DFT results

Formula, Symmetry, Functional, m_e* [m_e]
YAlO2S, P4mm, DFT-PBEsol, 0.44